1. In vacancy with 2 added H atoms near the amorphous HfO2/amorphous In2O3 interface, 0.8 Å into the a-In2O3 from interface 1: HSE (remark: one site in one model; the glass itself may hold the carrier; involves a charge at which the stack's own anions bond to each other; this method missed its lab check) +1/-1 CTL referenced to the VBM of amorphous In2O3 1.19 eV